Within r²SCAN with half a core hole, an O atom (neighbours Ga at 1.82 Å (which has 4 O), In at 2.10 Å (4 O), In at 2.11 Å (6 O)) in amorphous InGaZnO4 (defect-free, quenched sample 7, 1 eV broadening, energy scale calibrated to ZnO's measured peak) (remark: such values missed their lab check; a learned potential made the glass) is found to have an onset of the O K-edge absorption (where the cross-section reaches 0.25 Mb) of 532.01 eV, a centroid of the O K-edge absorption (over 528 to 548 eV) of 538.70 eV, a peak energy of the O K-edge absorption (1st of 4 peaks) of 533.9 eV, a peak energy of the O K-edge absorption (2nd of 4 peaks) of 537.1 eV, a peak energy of the O K-edge absorption (3rd of 4 peaks) of 538.8 eV and a peak energy of the O K-edge absorption (4th of 4 peaks) of 545.5 eV.